With LAK on r²SCAN geometries, we obtain for an H atom (neighbours Zn at 1.79 Å (which has 4 O), In at 2.43 Å (5 O); nearest O at 2.14 and 2.25 Å) with the most spin in its sphere at interstitial H (charge 0; as H on metal; nearest metals Zn at 1.8 Å, In at 2.4 Å, Zn at 2.5 Å, In at 2.9 Å and Ga at 3.2 Å) in a-InGaZnO4 at a low density of 5.53 g/cm³ (remark: a learned potential made the glass; this form is never the stable one in HSE06) a net s spin on the atom (in its PAW sphere) of 0.262 electrons.
With HSE06 on r²SCAN geometries, we obtain for an In atom (neighbours O at 2.17, 2.17, 2.19, 2.21, 2.21 and 2.25 Å; nearest metal Zn at 2.96 Å; 7.25 Å from the defect) at an O vacancy (charge +1; the missing O was bonded to 2 Ga and 1 Zn; nearest metals Ga at 1.8 Å, Zn at 2.2 Å, Ga at 2.3 Å, Zn at 3.1 Å and Ga at 3.1 Å) in amorphous In-Ga-Zn oxide (In:Ga:Zn = 1:3:6) (remark: a learned potential made the glass; it may ionize in a larger cell; this form is never the stable one in HSE06) a net s spin on the atom (in its PAW sphere) of 0.001 electrons, a net p spin on the atom (in its PAW sphere) of 0.000 electrons and a net d spin on the atom (in its PAW sphere) of 0.000 electrons.
Calculations on an In atom (neighbours O at 2.15, 2.17, 2.30, 2.32 and 2.45 Å; nearest metal Zn at 3.15 Å; 2.11 Å from the defect) with the most spin in its sphere at an O vacancy (charge +1; the missing O was bonded to 2 In, 1 Ga and 1 Zn; nearest metals In at 2.1 Å, Zn at 2.3 Å, In at 2.6 Å, In at 3.2 Å and Ga at 3.2 Å) in a-In–Ga–Zn–O with cation ratio In:Ga:Zn = 5:1:3 with DFT-r2SCAN (remark: a learned potential made the glass; it may ionize in a larger cell; this form is never the stable one in HSE06) yield a net s spin on the atom (in its PAW sphere) of 0.130 electrons, a net p spin on the atom (in its PAW sphere) of 0.069 electrons and a net d spin on the atom (in its PAW sphere) of 0.002 electrons.
With DFT-r2SCAN, we obtain for an O atom (neighbours Ga at 1.83 Å (which has 3 O), Ga at 1.85 Å (4 O), Ga at 1.85 Å (4 O); 3.69 Å from the defect) at an O vacancy holding one H (charge 0; as H on metal; the missing O was bonded to 3 Ga; nearest metals Ga at 1.7 Å, Ga at 1.8 Å, Ga at 2.4 Å, Ga at 3.0 Å and Ga at 3.2 Å) in amorphous Ga2O3 (a-Ga2O3) (remark: a learned potential made the glass; this form is never the stable one in HSE06) a net s spin on the atom (in its PAW sphere) of 0.006 electrons and a net p spin on the atom (in its PAW sphere) of 0.078 electrons.
With DFT-r2SCAN, we obtain for an H atom (neighbours Ga at 1.71 Å (which has 4 O), Ga at 1.84 Å (3 O); nearest O at 2.47 and 2.60 Å) at an O vacancy holding one H (charge 0; as H on metal; the missing O was bonded to 3 Ga; nearest metals Ga at 1.7 Å, Ga at 1.9 Å, Ga at 2.1 Å, Ga at 3.4 Å and Ga at 3.5 Å) in amorphous Ga-Zn oxide (Ga:Zn = 5:1) (remark: a learned potential made the glass; it may ionize in a larger cell; this form is never the stable one in HSE06) a net s spin on the atom (in its PAW sphere) of 0.039 electrons.
Calculations on a Zn atom (neighbours O at 1.93, 1.96 and 1.98 Å; nearest metal Ga at 2.91 Å; 2.03 Å from the defect) at an O vacancy (charge +1; the missing O was bonded to 2 Ga and 1 Zn; nearest metals Ga at 1.9 Å, Zn at 2.0 Å, Ga at 2.2 Å, Ga at 3.7 Å and Zn at 3.9 Å) in a-In–Ga–Zn–O with cation ratio In:Ga:Zn = 1:3:2 with LAK on r²SCAN geometries (remark: a learned potential made the glass; this form is never the stable one in HSE06) yield a net s spin on the atom (in its PAW sphere) of 0.024 electrons, a net p spin on the atom (in its PAW sphere) of 0.030 electrons and a net d spin on the atom (in its PAW sphere) of 0.007 electrons.
With DFT-r2SCAN, we obtain for an In atom (neighbours O at 2.11, 2.16, 2.19, 2.30, 2.31 and 2.33 Å; nearest metal Zn at 3.01 Å; 4.56 Å from the defect) at an O vacancy (charge +1; the missing O was bonded to 1 Ga and 2 Zn; nearest metals Zn at 1.8 Å, Ga at 1.9 Å, Zn at 2.3 Å, Zn at 3.5 Å and Zn at 3.6 Å) in a-In–Ga–Zn–O with cation ratio In:Ga:Zn = 1:1:4 (remark: a learned potential made the glass; this form is never the stable one in HSE06) a net s spin on the atom (in its PAW sphere) of 0.002 electrons, a net p spin on the atom (in its PAW sphere) of 0.002 electrons and a net d spin on the atom (in its PAW sphere) of 0.001 electrons.
Calculations on an O atom (neighbours Zn at 1.95 Å (which has 4 O), Zn at 2.00 Å (4 O), Zn at 2.02 Å (4 O), Zn at 2.11 Å (3 O); 2.23 Å from the defect) at an O vacancy (charge +1; the missing O was bonded to 4 Zn; nearest metals Zn at 1.8 Å, Zn at 2.1 Å, Zn at 2.3 Å, Zn at 2.5 Å and Zn at 3.4 Å) in amorphous Ga-Zn oxide (Ga:Zn = 1:5) with LAK on r²SCAN geometries (remark: a learned potential made the glass; this form is never the stable one in HSE06) yield a net s spin on the atom (in its PAW sphere) of 0.007 electrons and a net p spin on the atom (in its PAW sphere) of 0.041 electrons.
With DFT-r2SCAN, we obtain for an O atom (neighbours Zn at 2.05 Å (which has 4 O), In at 2.09 Å (5 O), In at 2.19 Å (4 O); 2.15 Å from the defect) at an O vacancy (charge +1; the missing O was bonded to 4 In; nearest metals In at 1.7 Å, In at 2.2 Å, In at 2.3 Å, In at 2.4 Å and Zn at 3.7 Å) in amorphous In-Ga-Zn oxide (In:Ga:Zn = 5:1:6) (remark: a learned potential made the glass; it may ionize in a larger cell; this form is never the stable one in HSE06) a net s spin on the atom (in its PAW sphere) of 0.009 electrons and a net p spin on the atom (in its PAW sphere) of 0.047 electrons.
Calculations on a Zn atom (neighbours O at 2.03, 2.04, 2.11, 2.20 and 2.35 Å; H at 1.77 Å; nearest metal Zn at 2.84 Å; 1.77 Å from the defect) at an O vacancy holding one H (charge 0; as H on metal; the missing O was bonded to 1 In, 2 Ga and 1 Zn; nearest metals In at 1.8 Å, Ga at 2.0 Å, Zn at 2.2 Å, Ga at 2.5 Å and Ga at 3.5 Å) in a-In–Ga–Zn–O with cation ratio In:Ga:Zn = 3:2:1 with LAK on r²SCAN geometries (remark: a learned potential made the glass; it may ionize in a larger cell; this form is never the stable one in HSE06) yield a net s spin on the atom (in its PAW sphere) of 0.019 electrons, a net p spin on the atom (in its PAW sphere) of 0.024 electrons and a net d spin on the atom (in its PAW sphere) of 0.016 electrons.
Calculations on a Zn atom (neighbours O at 1.92, 1.96 and 1.97 Å; H at 1.68 and 1.78 Å; nearest metal Ga at 3.10 Å; 1.68 Å from the defect) at an O vacancy holding two H (charge +1; as two H on metals; the missing O was bonded to 2 Ga and 1 Zn; nearest metals Ga at 2.0 Å, Zn at 2.0 Å, Ga at 2.4 Å, Zn at 3.1 Å and Ga at 3.2 Å) in gallium zinc oxide (amorphous, 1 Ga per 1 Zn) with LAK on r²SCAN geometries (remark: a learned potential made the glass; the structure isn't a minimum in HSE06; this form is never the stable one in HSE06) yield a net s spin on the atom (in its PAW sphere) of -0.010 electrons, a net p spin on the atom (in its PAW sphere) of -0.002 electrons and a net d spin on the atom (in its PAW sphere) of 0.056 electrons.
Calculations on an In atom (neighbours O at 2.07, 2.11, 2.12, 2.17 and 2.17 Å; nearest metal Zn at 2.95 Å; 3.2 Å from the defect) at interstitial H (charge 0; as H on metal; nearest metals Zn at 1.9 Å, Zn at 2.2 Å, Zn at 2.7 Å, Zn at 2.7 Å and Zn at 2.9 Å) in indium zinc oxide (amorphous, 1 In per 3 Zn) with HSE06 on r²SCAN geometries (remark: a learned potential made the glass; this form is never the stable one in HSE06) yield a net s spin on the atom (in its PAW sphere) of -0.001 electrons, a net p spin on the atom (in its PAW sphere) of -0.001 electrons and a net d spin on the atom (in its PAW sphere) of 0.000 electrons.
With DFT-r2SCAN, we obtain for an H atom (neighbours Zn at 1.72 Å (which has 4 O), In at 1.89 Å (4 O); nearest O at 2.49 and 2.52 Å) at interstitial H (charge 0; as H on metal; nearest metals Zn at 1.7 Å, In at 1.9 Å, In at 3.4 Å, In at 3.5 Å and Zn at 3.6 Å) in a-In–Ga–Zn–O with cation ratio In:Ga:Zn = 3:1:1 (remark: a learned potential made the glass; the structure isn't a minimum in HSE06; this form is never the stable one in HSE06) a net s spin on the atom (in its PAW sphere) of 0.097 electrons.
Calculations on an In atom (neighbours O at 2.07, 2.09, 2.11, 2.15 and 2.34 Å; nearest metal Ga at 3.10 Å; 6.45 Å from the defect) at an O vacancy holding one H (charge 0; as H on metal; the missing O was bonded to 1 In and 2 Ga; nearest metals Ga at 1.9 Å, Ga at 1.9 Å, Zn at 3.0 Å, Ga at 3.1 Å and Ga at 3.2 Å) in amorphous In-Ga-Zn oxide (In:Ga:Zn = 1:2:1) with DFT-r2SCAN (remark: a learned potential made the glass; this form is never the stable one in HSE06) yield a net s spin on the atom (in its PAW sphere) of 0.007 electrons, a net p spin on the atom (in its PAW sphere) of 0.007 electrons and a net d spin on the atom (in its PAW sphere) of 0.007 electrons.
With HSE06 on r²SCAN geometries, we obtain for a Zn atom (neighbours O at 1.96, 1.98, 2.02, 2.07 and 2.45 Å; nearest metal Ga at 2.93 Å; 2.88 Å from the defect) at interstitial H (charge 0; as H on metal; nearest metals Zn at 1.7 Å, In at 1.9 Å, In at 2.8 Å, Zn at 2.9 Å and Zn at 3.0 Å) in amorphous In-Ga-Zn oxide (In:Ga:Zn = 3:1:2) (remark: a learned potential made the glass; the structure isn't a minimum in HSE06; this form is never the stable one in HSE06) a net s spin on the atom (in its PAW sphere) of -0.003 electrons, a net p spin on the atom (in its PAW sphere) of -0.002 electrons and a net d spin on the atom (in its PAW sphere) of 0.002 electrons.
With LAK on r²SCAN geometries, we obtain for an O atom (neighbours Ga at 1.92 Å (which has 5 O), Ga at 1.95 Å (3 O), In at 2.19 Å (5 O); 2.67 Å from the defect) at an O vacancy (charge +1; the missing O was bonded to 3 Ga; nearest metals Ga at 1.8 Å, Ga at 2.4 Å, Ga at 2.8 Å, Ga at 2.9 Å and Ga at 3.1 Å) in amorphous In-Ga-Zn oxide (In:Ga:Zn = 1:4:1) (remark: a learned potential made the glass; this form is never the stable one in HSE06) a net s spin on the atom (in its PAW sphere) of 0.006 electrons and a net p spin on the atom (in its PAW sphere) of 0.056 electrons.
Calculations on a Ga atom (neighbours O at 1.83, 1.85, 1.86 and 1.93 Å; nearest metal In at 3.00 Å; 4.41 Å from the defect) at an O vacancy holding two H (charge +1; as H2; the missing O was bonded to 3 Ga; nearest metals Ga at 2.2 Å, Ga at 2.2 Å, Ga at 2.5 Å, In at 3.5 Å and Ga at 3.7 Å) in indium gallium oxide (amorphous, 1 In per 5 Ga) with HSE06 on r²SCAN geometries (remark: a learned potential made the glass; it may ionize in a larger cell; this form is never the stable one in HSE06) yield a net s spin on the atom (in its PAW sphere) of 0.008 electrons, a net p spin on the atom (in its PAW sphere) of 0.005 electrons and a net d spin on the atom (in its PAW sphere) of 0.001 electrons.
Calculations on an O atom (neighbours Zn at 1.97 Å (which has 4 O), In at 2.13 Å (4 O), Zn at 2.23 Å (5 O), In at 2.23 Å (4 O); 2.23 Å from the defect) at an O vacancy (charge +1; the missing O was bonded to 3 In; nearest metals In at 2.0 Å, In at 2.0 Å, In at 2.2 Å, Zn at 3.2 Å and Zn at 3.2 Å) in amorphous In-Zn oxide (In:Zn = 1:5) with HSE06 on r²SCAN geometries (remark: a learned potential made the glass; it may ionize in a larger cell; this form is never the stable one in HSE06) yield a net s spin on the atom (in its PAW sphere) of 0.008 electrons and a net p spin on the atom (in its PAW sphere) of 0.058 electrons.
Calculations on a Zn atom (neighbours O at 2.00, 2.01, 2.08, 2.21 and 2.35 Å; H at 1.81 Å; nearest metal Zn at 3.01 Å; 1.81 Å from the defect) at interstitial H (charge 0; as H on metal; nearest metals Zn at 1.8 Å, Zn at 1.8 Å, Zn at 1.9 Å, Zn at 2.8 Å and In at 3.2 Å) in amorphous In-Zn oxide (In:Zn = 1:2) with HSE06 on r²SCAN geometries (remark: a learned potential made the glass; this form is never the stable one in HSE06) yield a net s spin on the atom (in its PAW sphere) of -0.005 electrons, a net p spin on the atom (in its PAW sphere) of 0.003 electrons and a net d spin on the atom (in its PAW sphere) of 0.045 electrons.
Calculations on an In atom (neighbours O at 2.09, 2.17, 2.18, 2.19, 2.23 and 2.25 Å; nearest metal Zn at 3.02 Å; 5.12 Å from the defect) at an O vacancy (charge +1; the missing O was bonded to 2 Ga and 1 Zn; nearest metals Ga at 1.6 Å, Zn at 2.2 Å, Ga at 2.7 Å, Zn at 2.9 Å and Ga at 3.4 Å) in a-In–Ga–Zn–O with cation ratio In:Ga:Zn = 2:1:2 with HSE06 on r²SCAN geometries (remark: a learned potential made the glass; this form is never the stable one in HSE06) yield a net s spin on the atom (in its PAW sphere) of 0.001 electrons, a net p spin on the atom (in its PAW sphere) of 0.001 electrons and a net d spin on the atom (in its PAW sphere) of 0.000 electrons.